Simulation summary

Q: What does r²SCAN+rVV10 give for GeSc4STe6 (No. 164)?
A: The minimum optical phonon frequency ω_min at the Γ point (imaginary modes negative) is 17.68 1/cm.

Task: estimate the GGA-PBEsol result for Ni2GeO4 (Fd-3m) (+2% biaxial strain in the (001) plane, other dimensions held).
Answer: minimum optical phonon frequency ω_min at the Γ point (imaginary modes negative) 148.6 1/cm